| Compound | Space group | System | Functional | Remark | Result |
|---|---|---|---|---|---|
| AlH3(N(CH3)3) adsorbed on Ru(0001) precovered with 11.8 F per nm² | - | 1.02 nm² cell | r2SCAN+rVV10//rev-vdW-DF2 | the same calculation in rev-vdW-DF2 missed its lab check on clean surfaces; an adsorbed state may be short-lived; it may split as it lands | adsorption energy (negative if bound) -4.27 eV |
| HfSiO4 | #141 | N–H complex (N(O)–H(i)), charge +2, atom: N with 1 H at 1.03 Å, 1 O at 1.51 Å, 1 Si at 1.83 Å and 1 Hf at 2.20 Å, part of the defect | r2SCAN ΔSCF | such values missed their lab check | core-level N 1s binding-energy shift (relative to N on O's site at charge -1) 6.65 eV; initial-state part of the N 1s shift (relative to N on O's site at charge -1) 6.16 eV; final-state (screening) part of the N 1s shift (relative to N on O's site at charge -1) 0.49 eV |
| individual Mg atom on the (100) surface of Ta | - | - | r2SCAN+rVV10 | - | distance to the nearest Ta atom (at the easiest hop's saddle) 2.95 Å; height above the clean surface's outermost atom (at the easiest hop's saddle) 2.44 Å; Bader charge (at the easiest hop's saddle) 0.55 e; magnitude of its Hirshfeld spin moment (at the easiest hop's saddle) 0.00 μB |
| unmodified cobalt (0001) | - | ordered monolayer of the thiol C11H22S (R-SH → RS* + ½ H2, R = undec-10-enyl), 3.81 molecules per nm², 1 per cell | BEEF-vdW on rev-vdW-DF2 geometries | this kind of calculation missed its lab check; such changes were mostly too negative | change in work function on coating -1.48 eV |
| hexagonal La2O3 | P-3m1 | F on O's site next to Si on La's site, charge +1, spin 1/2, on the O site with 6 La at a mean 2.73 Å, about C1 symmetry, nucleus: Si with 4 O at 1.65 to 1.68 Å, part of the defect, 3.97 Å from the atom with the most spin | HSE06 | this charge is never the stable one; the cell is far too small for this state | net spin on the atom (in its Voronoi cell) 0.004 electrons; net s spin on the atom (in its PAW sphere) 0.002 electrons; net p spin on the atom (in its PAW sphere) 0.001 electrons; net d spin on the atom (in its PAW sphere) 0.001 electrons |
| otherwise clean Si(001)-2×1 | - | reaction SiHCl2* → SiHCl* + Cl* (decomposition of an adsorbed fragment; the group's Cl moves to a surface Si atom that is bonded to its site, and its Si atom bonds to a surface Si atom that is bonded to its site) at neighbouring atoms of two dimers in one row (Si-SiHCl2 and Si-H), 2.36 nm² cell | RPBE//r2SCAN+rVV10 | not checked against measurements; the reference surface isn't in its lowest form; the reference surface relaxed to a lower form | reaction energy 0.22 eV; reaction energy (to the product, at the best site found) -0.78 eV |
| W(110) slab with a p(2×1) array of O adatoms in threefold-coordinated hollows (½ monolayer) | - | Cl atom (in Cl3Ti; bonded to Ti, and to 2 W of the surface) of the adsorbed product of the step TiCl4 → TiCl3* + Cl*, coverage 0.88 per nm² | r2SCAN ΔSCF on r2SCAN+rVV10 geometries | its lab check passed, but had no case like this; the product may have lower forms | core-level Cl 2p3/2 binding energy (from the Fermi level, calibrated to one measured line) 198.85 eV |
| monoclinic ZrO2 | #14 | Zr-site Cd (Cd(Zr)), net spin 1 μB at charge -1 and 0 μB at charge -2 | DD-r2SCAN | one charge is never the lowest (negative U); the host also self-traps holes; such values missed their lab check | vertical emission energy if radiative (hole capture at charge -2) 0.41 eV; vertical photoionization energy (hole release from charge -1) 2.81 eV |